{"formula": "RbKC2O2", "sg": "No. 63", "xc": "PBEsol", "remark": "doubtful: the cell and its end members may not have kept one structure", "ΔH_mix relative to KCO (I4/mmm) and RbCO (I4/mmm) [meV atom⁻¹]": 5.503}